DFT results

When an O atom (bonded to 2 In and 2 Zn; to 2 In and 1 Zn without the defect; 2.85 Å from the defect) at an O vacancy holding one H (charge -1; as H on metal; the missing O was bonded to 2 In and 2 Zn; nearest metals In at 1.5 Å, In at 2.1 Å, Zn at 2.5 Å, Zn at 2.6 Å and Ga at 3.9 Å) in amorphous InGaZnO<sub>4</sub> with a low mass density of 5.24 g cm⁻³ is calculated with HSE06 on r2SCAN geometries (remark: such values missed their lab check; a learned potential made the glass; metals trap two of the electrons, and in HSE06 such forms are almost never as stable as charge +1), the quadrupole coupling C_Q of ¹⁷O is 2.49 MHz.
We ran HSE06 on r2SCAN geometries on an O atom (neighbours In at 2.10 Å (which has 5 O), In at 2.15 Å (5 O), In at 2.21 Å (5 O), In at 2.52 Å (6 O); 2.56 Å from the defect) at an O vacancy (charge 0; the missing O was bonded to 3 In; nearest metals In at 1.5 Å, In at 2.1 Å, In at 2.5 Å, Zn at 2.8 Å and Zn at 3.3 Å) in amorphous In-Ga-Zn-O (In:Ga:Zn = 4:2:3) (remark: such values missed their lab check; a learned potential made the glass) and found that its quadrupole coupling C_Q of ¹⁷O is -2.76 MHz and its field-gradient asymmetry η is 0.87.
We ran HSE06 on r2SCAN geometries on an O atom (bonded to 2 In and 2 Zn; 3.37 Å from the defect) at an O vacancy holding one H (charge +1; as H on metal; the missing O was bonded to 1 In and 3 Zn; nearest metals Zn at 1.9 Å, Zn at 2.0 Å, Zn at 2.1 Å, Zn at 2.7 Å and In at 3.0 Å) in amorphous In-Zn oxide (In:Zn = 1:1) (remark: such values missed their lab check; a learned potential made the glass; includes a lasting rearrangement of the glass; the sign means little, as η is near 1) and found that its quadrupole coupling C_Q of ¹⁷O is -1.01 MHz.
When an O atom (bonded to 2 In and 2 Zn; 3.59 Å from the defect) (the higher in coupling of 2 such) at interstitial H (charge +1; as a hydroxyl; nearest metals Zn at 2.6 Å, In at 2.8 Å, Zn at 2.8 Å, In at 2.9 Å and Ga at 3.0 Å) in amorphous In-Ga-Zn-O (In:Ga:Zn = 5:1:3) is calculated with HSE06 on r2SCAN geometries (remark: such values missed their lab check; a learned potential made the glass; includes a lasting rearrangement of the glass; the sign means little, as η is near 1), the quadrupole coupling C_Q of ¹⁷O is 2.50 MHz.
We ran LAK on r2SCAN geometries on an O atom (bonded to 1 In and 3 Zn; 2.57 Å from the defect) at interstitial H (charge -1; as H on metal; nearest metals Zn at 1.7 Å, Zn at 1.7 Å, Zn at 2.5 Å, Zn at 2.7 Å and Zn at 2.8 Å) in amorphous indium zinc oxide with an atomic In:Zn ratio of 1:3 (remark: such values missed their lab check; a learned potential made the glass; usually not the lowest form at this charge) and found that its quadrupole coupling C_Q of ¹⁷O is -1.79 MHz.
When an O atom (bonded to 3 In and 1 Ga; to 3 In without the defect; 3.05 Å from the defect) at interstitial H (charge +1; as a hydroxyl; nearest metals Ga at 2.3 Å, Zn at 2.5 Å, Zn at 2.9 Å, In at 3.0 Å and In at 3.1 Å) in amorphous In-Ga-Zn-O (In:Ga:Zn = 2:2:1) is calculated with LAK on r2SCAN geometries (remark: such values missed their lab check; a learned potential made the glass), the quadrupole coupling C_Q of ¹⁷O is -1.23 MHz.
When an O atom (bonded to 2 In and 2 Zn; 3.78 Å from the defect) at an O vacancy (charge 0; the missing O was bonded to 2 In, 1 Ga and 1 Zn; nearest metals Ga at 1.6 Å, In at 1.7 Å, Zn at 2.1 Å, In at 2.5 Å and In at 3.5 Å) in amorphous In-Ga-Zn-O (In:Ga:Zn = 2:3:1) is calculated with HSE06 on r2SCAN geometries (remark: such values missed their lab check; a learned potential made the glass), the quadrupole coupling C_Q of ¹⁷O is -1.87 MHz.
When an O atom (bonded to 2 In and 1 Zn; to 3 In and 1 Zn without the defect; 1.49 Å from the defect) at an O vacancy holding two H (charge +2; as one H on metal and a hydroxyl; the missing O was bonded to 3 In and 1 Zn; nearest metals In at 1.9 Å, In at 2.3 Å, Zn at 2.6 Å, In at 2.8 Å and In at 3.4 Å) in amorphous In-Ga-Zn-O (In:Ga:Zn = 10:1:1) is calculated with HSE06 on r2SCAN geometries (remark: such values missed their lab check; a learned potential made the glass), the quadrupole coupling C_Q of ¹⁷O is 2.86 MHz.
We ran r²SCAN on an O atom (bonded to 1 In and 2 Ga at 1.85 to 2.13 Å) in amorphous In-Ga-Zn-O (In:Ga:Zn = 1:2:1) (quenched sample no. 3, free of defects) (remark: such values missed their lab check; a learned potential made the glass) and found that its quadrupole coupling C_Q of ¹⁷O is 4.38 MHz and its field-gradient asymmetry η is 0.85.
When an O atom (bonded to 2 In and 2 Ga at 1.92 to 2.32 Å) in amorphous indium gallium oxide with an atomic In:Ga ratio of 1:2 (quenched sample no. 2, free of defects) is calculated with LAK on r2SCAN geometries (remark: such values missed their lab check; a learned potential made the glass), the quadrupole coupling C_Q of ¹⁷O is 3.12 MHz.
We ran r²SCAN on an O atom (bonded to 3 In and 1 Ga; to 4 In without the defect; 2.92 Å from the defect) at an O vacancy holding one H (charge +1; as H on metal; the missing O was bonded to 1 In, 1 Ga and 1 Zn; nearest metals Zn at 1.7 Å, In at 2.1 Å, Ga at 2.5 Å, Ga at 3.0 Å and Zn at 3.6 Å) in amorphous In-Ga-Zn-O (In:Ga:Zn = 2:1:1) (remark: such values missed their lab check; a learned potential made the glass; includes a lasting rearrangement of the glass) and found that its quadrupole coupling C_Q of ¹⁷O is 3.61 MHz and its field-gradient asymmetry η is 0.63.
We ran r²SCAN on an O atom (bonded to 1 In and 2 Zn; 2.31 Å from the defect) at interstitial H (charge -1; as a hydroxyl; nearest metals Zn at 2.4 Å, Zn at 2.4 Å, Zn at 2.6 Å, In at 2.6 Å and In at 2.7 Å) in amorphous In-Ga-Zn oxide (In:Ga:Zn = 3:1:2) (remark: such values missed their lab check; a learned potential made the glass; it may ionize in a larger cell; metals trap two of the electrons, and in HSE06 such forms are almost never as stable as charge +1) and found that its quadrupole coupling C_Q of ¹⁷O is 4.56 MHz and its field-gradient asymmetry η is 0.66.
We ran r²SCAN on an O atom (bonded to 1 In and 3 Zn; 2.87 Å from the defect) at interstitial H (charge -1; as a hydroxyl; nearest metals In at 2.2 Å, Zn at 2.4 Å, Zn at 2.5 Å, In at 2.5 Å and In at 2.9 Å) in amorphous In-Ga-Zn-O (In:Ga:Zn = 5:1:6) (remark: such values missed their lab check; a learned potential made the glass; metals trap two of the electrons, and in HSE06 such forms are almost never as stable as charge +1; includes a lasting rearrangement of the glass) and found that its quadrupole coupling C_Q of ¹⁷O is 2.35 MHz and its field-gradient asymmetry η is 0.36.
We ran r²SCAN on an O atom (bonded to 3 Ga; 3.47 Å from the defect) at an O vacancy (charge 0; the missing O was bonded to 3 Ga; nearest metals Ga at 1.5 Å, Ga at 1.7 Å, Ga at 2.0 Å, Ga at 2.8 Å and Ga at 3.1 Å) in amorphous Ga<sub>2</sub>O<sub>3</sub> (remark: such values missed their lab check; a learned potential made the glass) and found that its quadrupole coupling C_Q of ¹⁷O is -4.37 MHz and its field-gradient asymmetry η is 0.64.
When an O atom (bonded to 3 Zn at 1.91 to 1.94 Å) in amorphous In-Ga-Zn oxide (In:Ga:Zn = 1:1:4) (defect-free, quenched sample 2) is calculated with r2SCAN with semicore states (remark: such values missed their lab check; a learned potential made the glass), the quadrupole coupling C_Q of ¹⁷O is -3.86 MHz.
When an O atom (bonded to 4 In; 2.73 Å from the defect) at an O vacancy (charge 0; the missing O was bonded to 3 In; nearest metals In at 1.4 Å, In at 2.1 Å, In at 2.4 Å, In at 3.3 Å and In at 3.3 Å) in amorphous indium zinc oxide with an atomic In:Zn ratio of 2:1 is calculated with LAK on r2SCAN geometries (remark: such values missed their lab check; a learned potential made the glass), the quadrupole coupling C_Q of ¹⁷O is -3.16 MHz.